{"formula": "Al3Sc", "sg": "Pm-3m", "case": "Ar trapped at a vacancy of Al, Ar next to 4 Sc and 8 Al", "xc": "r²SCAN", "d_min(Ar-Sc) [Å]": 2.95, "d_min(Ar-Al) [Å]": 3.03, "off-center displacement of Ar from the vacancy at the nearest ideal Al site [Å]": 0.00}